Simulation summary

Within rev-vdW-DF2, the band of the O-H stretch of OH bonded to Hf and Si (one mode per cell) at the reacting site after the step La-O-H* + HfCl4 → La-O-HfCl3* + HCl (earlier: LaCp3 binds at O-H and loses Cp as CpH, then H2O replaces the grafted group's Cp with OH, releasing CpH (twice)) on α-cristobalite SiO<sub>2</sub>(101) slab bearing 4.9 single silanols (≡Si-OH) per square nanometer of surface (simulation cell of 1.6 nm²) (remark: the product may have lower forms) is found to have a mean length of the stretching bonds of 0.984 Å.

Within DFT (PBEsol), the band of the antisymmetric C-H stretch of CH3 bonded to Si (2 modes per cell) at the reacting site after the step SiH3CH3(g) → SiH3* + CH3* (at two bonded surface atoms (bare Si and bare Si)) on (110)-oriented silicon with hydrogen surface termination outside the reaction site (simulation cell of 1.3 nm²) (remark: the product may have lower forms) is found to have a mean length of the stretching bonds of 1.103 Å.

The band of the Hf-N stretch of N bonded to two C and Hf (mixed with the skeletal bend at N bonded to two C and Hf; one mode per cell) at the reacting site after the step N-Hf(NH2)(NMe2)2* + NH3 → N-Hf(NH2)2(NMe2)* + HNMe2 (earlier: Hf(NMe2)4 binds at N-H and loses NMe2 as HNMe2, then NH3 replaces the grafted group's NMe2 with NH2, releasing HNMe2) on β-Si<sub>3</sub>N<sub>4</sub>(0001) with 6.0 NH<sub>2</sub>/nm² and 6.0 NH/nm² (simulation cell of 1.5 nm²) was studied in r2SCAN+rVV10 (remark: the product may have lower forms), where its mean length of the stretching bonds equals 2.064 Å and its Cartesian force constant between the bond's two atoms (along the bond) equals 14.7 eV/Å².

The band of the symmetric Mo-C stretch of CH2 bonded to C and three Mo (mixed with the skeletal bend at CH2 bonded to C and three Mo; skeletal bend at Mo bonded to C and 10 Mo; one mode per cell) at the reacting site after the step ZnEt2 → ZnEt* + Et* on clean Mo(110) (simulation cell of 1.1 nm²) was studied in rev-vdW-DF2 (remark: the product may have lower forms), where its mean length of the stretching bonds equals 2.287 Å.

The band of the antisymmetric Mo-F stretch of F bonded to Mo and Ru (the higher in wavenumber of 2 such; one mode per cell) at the reacting site after the step MoF6 → MoF5* + F* on bare Ru(0001) (1.0 nm² cell) was studied in DFT (PBEsol) (remark: the product may have lower forms), where its mean length of the stretching bonds equals 1.996 Å.

Within DFT (PBEsol), the band of the O-H stretch of OH bonded to Hf (one mode per cell) at the reacting site before the step O-H* + RuCp2 → O-Ru(C5H5)* + CpH on hydroxylated m-HfO<sub>2</sub>(-111) with 2.3 terminal and 2.3 bridging OH groups per nm² (simulation cell of 1.3 nm²) is found to have a mean length of the stretching bonds of 0.972 Å.